Simulation summary

Formula  Case  Theory  Remark  Result
a-InGaZnO (In:Ga:Zn = 2:1:1)  O atom (neighbours Zn at 2.05 Å (which has 4 O), Ga at 2.08 Å (4 O), In at 2.16 Å (6 O), In at 2.19 Å (6 O); 3.81 Å from the defect) at interstitial H (charge -1; as H on metal; nearest metals Ga at 1.8 Å, In at 2.1 Å, Zn at 2.6 Å, Zn at 2.7 Å and In at 3.0 Å)  LAK ΔSCF on r2SCAN geometries  not checked against measurements; a learned potential made the glass; usually not the lowest form at this charge; without the cell's charged background, about 0.2 eV higher per unit of positive charge  O 1s core-level shift (CLS) from the mean O binding energy in the pristine film -0.27 eV
dehydrated amorphous SiO₂ with strained, exposed Si sites and 1.4 free OH/nm²  O atom (bonded to P, and to Si of the surface) of intact adsorbed BuPO3H2, at a coverage of 0.69/nm²  PBEsol ΔSCF on r2SCAN+rVV10 geometries  not checked against measurements; one small patch, and a learned potential made the glass; the surface is metastable, as it has a lower form; at best metastable, as a reacted form is lower  core-level O 1s binding-energy shift (relative to O bonded to P in gaseous BuPO3H2) 2.23 eV